Calculations on Se_O in alpha-quartz silica (net spin 1 μB at charge +1 and 0 μB at charge 0) with DFT-r2SCAN (remark: such values missed their lab check) yield a relaxation energy in charge state +1, from the equilibrium geometry of charge state 0 of 0.92 eV, an electron–phonon coupling strength (Huang–Rhys factor) in charge state +1, from the geometry of charge state 0 of 18, an effective vibrational energy ħΩ of the charge +1 state along the +1/0 configuration coordinate of 39 meV, a relaxation energy in charge state 0, from the equilibrium geometry of charge state +1 of 0.98 eV, an electron–phonon coupling strength (Huang–Rhys factor) in charge state 0, from the geometry of charge state +1 of 18 and an effective vibrational energy ħΩ of the charge 0 state along the +1/0 configuration coordinate of 43 meV.
With HSE06 on r²SCAN geometries, we obtain for an O atom (neighbours Zn at 1.88 Å (which has 4 O), Zn at 2.01 Å (4 O), In at 2.16 Å (4 O), In at 2.21 Å (5 O); 3.21 Å from the defect) at an O vacancy (charge +1; the missing O was bonded to 1 In, 1 Ga and 1 Zn; nearest metals In at 2.1 Å, Zn at 2.2 Å, Ga at 2.5 Å, Zn at 3.4 Å and Zn at 3.5 Å) in non-crystalline In–Ga–Zn oxide with [In]:[Ga]:[Zn] = 2:1:2 (remark: a learned potential made the glass; it may ionize in a larger cell; this form is never the stable one in HSE06) a spin-up minus spin-down s-electron count in the atomic PAW sphere of 0.009 electrons and a spin-up minus spin-down p occupancy of the atom's PAW sphere of 0.046 electrons.
With HSE06 on r²SCAN geometries, we obtain for a Ga atom (bonded to 4 O; 3.19 Å from the defect) at interstitial H (charge -1; as a hydroxyl; nearest metals Ga at 2.5 Å, In at 2.6 Å, Ga at 2.6 Å, In at 2.8 Å and Ga at 2.9 Å) in amorphous In-Ga-O with In:Ga = 1:2 (remark: such values missed their lab check; a learned potential made the glass; metals trap two of the electrons, and in HSE06 such forms are almost never as stable as charge +1; includes a lasting rearrangement of the glass) a ⁷¹Ga quadrupole coupling constant (C_Q) of -32.0 MHz.
Calculations on O_N at the 180° domain wall parallel to (11-20) in hexagonal wurtzite AlN (the armchair inversion boundary, charge +1, one defect per 107 Å² of wall) with r²SCAN+rVV10 yield a shortest bond distance around O at the energetically preferred domain-wall site of 1.90 Å, a QTAIM (Bader) net charge of O at its lowest-energy position at the domain wall of -1.80 e, a shortest O bond length in the preferred domain of 1.95 Å and a Bader charge of O in its preferred domain of -1.80 e.
With DFT-HSE06, we obtain for B on Se's site in free-standing monolayer 2H-WSe2 (remark: such sites, shapes and spins missed their lab check) a N_↑ − N_↓ (q = +1) of 0.0 μ_B, a minimum B–W distance for defect charge +1 of 2.05 Å, a Bader charge on B (q = +1) of -0.48 e, a N_↑ − N_↓ (q = 0) of 1 μ_B, a minimum B–W distance for defect charge 0 of 2.08 Å and a Bader charge on B (q = 0) of -0.46 e.
With one-shot HSE06 on r²SCAN+rVV10 orbitals and geometries, we obtain for a polar o-phase (Pca21) HfO2 (001) film with 6 layers of metal ions and vacuum on both sides (polar axis c, with 1 × (O replaced by N on the positive face and H⁺ added on the negative face) per 26 Å² cell) (remark: not checked against measurements; sensitive to the arrangement of H; the k-mesh can miss a band edge) a bulk-referenced electron affinity (positive polarization face) of 1.92 eV and a bulk-based EA of the negatively polarized surface of 1.35 eV.
With scalar-relativistic CCSD(T), we obtain for a single gas-phase pair of neutral Al and Sc atoms (lowest electronic state found, relative to the separate atoms) (remark: not checked against measurements) an interaction energy at a separation of 0.15 Å of 9681.0 eV, an interaction energy at a separation of 0.2 Å of 5547.7 eV, an interaction energy at a separation of 0.25 Å of 3492.1 eV, an interaction energy at a separation of 0.3 Å of 2381.8 eV, an interaction energy at a separation of 0.35 Å of 1699.1 eV and an interaction energy at a separation of 0.4 Å of 1195.7 eV.
With harmonic transition-state theory on rev-vdW-DF2, we obtain for the reaction Ru(tmm)(CO)3* → Ru(tmm)(CO)2* + CO* on Al-terminated RuAl(100) (tmm: trimethylenemethane) (remark: this method missed its lab check on barriers; DFT didn't follow the whole path) a log10 k_f(200 °C) in s⁻¹ of 8.5, a log10 k_f(300 °C) in s⁻¹ of 9.1, a log10 k_f(400 °C) in s⁻¹ of 9.5 and a log10 of the reactive sticking coefficient at 300 °C of 0.0.
With harmonic transition-state theory on rev-vdW-DF2, we obtain for the elementary step chain-C6* → CCCC* + C2* on TaSi2(10-12) (Si termination) (chain-C6: a chain of bare carbon atoms) (remark: this method missed its lab check on barriers) a log10 k_f(200 °C) in s⁻¹ of -0.2, a log10 k_f(300 °C) in s⁻¹ of 2.2, a log10 k_f(400 °C) in s⁻¹ of 4.0 and a log10 of the site-normalized backward rate constant in s⁻¹ at unit coverages, 300 °C of 2.5.
Calculations on an N atom (bonded to 2 C and Si) of intact adsorbed SiH3(NiPr2) on bare NiAl(110) (coverage 1.08 per nm²) with r²SCAN+rVV10 (remark: partly dissociated, with a bond stretched by over 18%) yield a length of the shortest nitrogen–carbon bond of 1.48 Å, a d_max(N–C) of 1.49 Å, an interatomic distance between bonded N and Si atoms of 1.75 Å and a vertical position with respect to the top non-H surface atom prior to adsorption of 2.9 Å.
With rev-vdW-DF2//r²SCAN+rVV10, we obtain for MoO2Cl2 adsorbed on a full inhibitor layer of diethyl sulfide (bound by Et2S → C2H5S* + C2H5*; 2.6 per nm²), less one molecule per cell, on Mo (110), bare (1.54 nm² cell) (remark: not checked against measurements; the reference layer relaxed to a lower form) an E_ads of the molecule (negative = bound) of -4.07 eV.
With DFT-HSE06, we obtain for F_i in diamond-cubic germanium (in its lowest form at each charge) a formation energy change ΔE_form at the VBM for defect charge +1 and a -1.5% hydrostatic change in cell volume of 127 meV, a formation energy change ΔE_form at the VBM for defect charge +1 and a +1.5% hydrostatic change in cell volume of -124 meV, a formation energy shift for q = +1 at E_F = E_V under +2% in-plane biaxial strain on (001), energetically preferred orientation of -41 meV, a strain-induced shift in formation energy for the lowest-energy defect orientation, uniaxial stress along [110], -1% strain, q = +1, E_F = E_VBM of 82 meV and a strain-induced shift in formation energy for the lowest-energy defect orientation, uniaxial stress along [110], +1% strain, q = +1, E_F = E_VBM of -49 meV.